Simulation summary

crystal  symmetry  system  theory  remark  result
CaMn7O12  No. 204  F_O defect, 8.33% F  DFT-r2SCAN  not the ground state  average DOS within approximately ±0.4 eV of the Fermi level 0.159 states/eV per atom; spin polarization near EF 99.86 %; total magnetic moment per cell 28 μB; max. atomic spin moment ms 3.594 μB
Ti2In5  No. 127  -  TM  -  average DOS within approximately ±0.4 eV of the Fermi level 0.678 states/eV per atom
La2AsTe  No. 160  -  SCAN+rVV10  -  average DOS within approximately ±0.4 eV of the Fermi level 0.501 states/eV per atom
Ti2ZnN MAX phase  -  Hg_Zn defect, 25% Hg  AM05  -  average DOS within approximately ±0.4 eV of the Fermi level 0.546 states/eV per atom
Ir4Cu3O12  Im-3  -  SG4  -  average DOS within approximately ±0.4 eV of the Fermi level 0.791 states/eV per atom
Ta2NbMoCo12  No. 5  neutral V_Co defect (site 1 of 6), 32-atom cell  DFT-PBEsol  -  average DOS within approximately ±0.4 eV of the Fermi level 1.039 states/eV per atom
Ti2CF2 MXene  -  neutral V_C defect, 35-atom cell  SG4  -  average DOS within approximately ±0.4 eV of the Fermi level 0.448 states/eV per atom
BeCd3Te4  P-43m  -  revTPSS  -  calculated widest DOS gap near the Fermi level EF 1.410 eV; calculated E_gap (HOMO-LUMO) 1.410 eV
SrSb2  No. 11  La_Sr defect, 1 in 8  DFT-PBEsol  -  a 4.761 Å; lattice parameter b 4.347 Å; lattice parameter c 8.899 Å; mean distance between the dopant and its 10 nearest neighbours 3.378 Å; change in cell volume per atom -1.768 %
Ti2NbSi6  No. 21  -  DFT-r2SCAN  -  average volume per atom 14.2 Å³/atom
2H-tin(IV) sulfide  No. 164  nanosheet, 3 layers  rev-vdW-DF2  -  cleaving energy 0.30 J m-2
Tl2PdClBr3  No. 38  neutral V_Br defect (site 2 of 2), 28-atom cell, from the pure elements  SCAN  doubtful: it includes the strain energy of another functional's geometry  formation energy 2.14 eV